* Cu diffusion along the Σ13 (510)[001] symmetric tilt grain boundary in fcc Al: RPBE (remark: the same calculation in r2SCAN missed its lab check; may depend on the cell's width) diffusion activation energy along [1-50], including any defect formation 1.33 eV, activation energy difference relative to bulk diffusion, along the easiest direction -0.78 eV, segregation-corrected activation energy difference, Q_gb + E_seg − Q_bulk (easiest direction) -1.25 eV
* (101) face of α-cristobalite SiO2 carrying 4.9 NH2 per nm², etch step (*O)2SiF2 + HF(g) → (*O)SiF3 + *OH (HF breaking the Si-O back bond, with a neighbouring group of the surface as the proton's relay; once the site has reacted with 1 HF), A_cell = 1.63 nm²: r2SCAN+rVV10 (remark: the surface is metastable, as it has a lower form) calculated E_g of the thin slab before reaction, surface states included 5.37 eV, calculated band gap of the thin slab with adsorbed products, including surface states 5.48 eV
* gaseous WO2F, name: fluorodioxotungsten: binary-encounter-Bethe (BEB) theory on G0W0 levels//ωB97X-D3(BJ) (remark: not checked against measurements) maximum of the total ionization cross section σ_ion(E) for electron collisions 8.56 Å², electron energy E_max at peak ionization cross section 96 eV
* BP [F-43m], in shear on (111) along [11-2], other stresses relaxed: r2SCAN change in volume when sheared to 21% strain -0.3 %, change in volume when sheared to 24.5% strain -0.5 %, change in volume when sheared to 28% strain -0.8 %, change in volume when sheared to 31.5% strain -1.1 %, change in volume when sheared to 35% strain -1.5 %, change in volume when sheared to 38.5% strain -1.8 %